Calculated properties

| Formula | Space group | System | Functional | Remark | A_iso(²⁹Si) [MHz] | A_dip(²⁹Si) (A∥ = A_iso + 2A_dip) [MHz] |
|---|---|---|---|---|---|---|
| α-quartz silicon dioxide | P3_221 | carbon-tin pair (C_{Si}–Sn_{Si}), charge +1, spin 1/2, about C1 symmetry, nucleus: Si with 4 O at 1.60 to 1.67 Å, 1.67 Å from the atom with the most spin | hybrid DFT (HSE06) | the isotropic part lacks core polarization | 38.9 | -0.95 |
| diamond cubic Si | Fd-3m | interstitial Zr, charge 0, spin 1, about C3v symmetry, nucleus: Si with 4 Si at 2.31 to 2.35 Å, 4.84 Å from the atom with the most spin, mean of 3 alike | DD-PBE0 on HSE06 geometries | the ground state is unsure; not fully relaxed; the isotropic part lacks core polarization | -13.7 | -0.60 |
| 4H-SiC | P63mc | P on Si's site next to a vacancy of Si, 4H polytype, charge -1, spin 1, on the hexagonal site of Si and the quasi-cubic site of Si, about Cs symmetry, nucleus: Si with 4 C at 1.82 to 1.92 Å, 3.68 Å from the atom with the most spin | PBEsol on HSE06 geometries | the isotropic part lacks core polarization | 8.14 | 0.04 |
| sinoite (disilicon dinitride oxide) | - | carbon-vacancy pair (C_{N}–Vac_{O}), charge +2, spin 1/2, about C1 symmetry, nucleus: Si with 1 O at 1.62 Å and 3 N at 1.71 to 1.74 Å, 4.46 Å from the atom with the most spin | r2SCAN on HSE06 geometries | the isotropic part lacks core polarization | -6.08 | -0.83 |
| beta-Si3N4 | P63/m | As on N's site, charge -1, spin 1/2, on the N site with 3 Si at a mean 1.74 Å, about C1 symmetry, nucleus: Si with 3 N at 1.75 to 1.77 Å, 1 As at 2.25 Å and 1 Si at 2.44 Å, with the most spin | PBEsol on HSE06 geometries | this charge is never the stable one; the isotropic part lacks core polarization | -279 | -31.7 |